First-principles data

DFT-r2SCAN gives a neutral Cu vacancy (site 3 of 5) in AgCu9 (space group Cmmm) (50-atom cell) a density of states within about 0.4 eV of the Fermi level of 0.273 states/eV per atom.
DFT-PBEsol predicts that a substitutional gallium impurity at the aluminum site (next to 9 Al, 2 Mo and 3 Ru) in MoRuAl4 (space group Cmmm) (site fraction 1/24) has a density of states within about 0.4 eV of the Fermi level of 0.845 states/eV per atom.
DFT-HSE06 gives the neutral copper vacancy (site 3 of 5) in Pt4NiCu11 (space group Fmmm) (32 atoms/cell) a density of states within about 0.4 eV of the Fermi level of 0.349 states/eV per atom.
DFT-HSE06 predicts that a substitutional gold impurity at the iridium site (site 3 of 3) in Ca2Ir5B4 (space group Fmmm) (site fraction 1/15) has a density of states within about 0.4 eV of the Fermi level of 0.122 states/eV per atom.
DFT-HSE06 predicts that Sc5Te3 (space group P-31m) has a density of states within about 0.4 eV of the Fermi level of 0.605 states/eV per atom.
DFT-r2SCAN predicts that P substituting for N in Fe3PtN (space group R-3m) (1 in 7) has a density of states within about 0.4 eV of the Fermi level of 0.641 states/eV per atom, a spin polarisation near the Fermi level of -70.16 %, a net spin moment of the cell of 61.36 μB and a largest spin moment on one atom of 2.806 μB.
DFT-r2SCAN predicts that TiMn12 (space group C2/m) has a density of states within about 0.4 eV of the Fermi level of 1.268 states/eV per atom.
DFT-HSE06 gives a substitutional palladium impurity at the platinum site (site 1 of 3) in Ta4Pt5Zn (space group P4/mmm) (20% Pd doping) a density of states within about 0.4 eV of the Fermi level of 0.391 states/eV per atom.